Simulation summary

Compound; Space group; Functional; Result
CdAu₂O₄; I4₁/a; G0W0@r²SCAN; computed Eg^QP (G₀W₀) 2.88 eV
Ta₂Co₃Si₂; R3m; r2SCAN meta-GGA; total magnetic moment per atom 0.43 μ_B/atom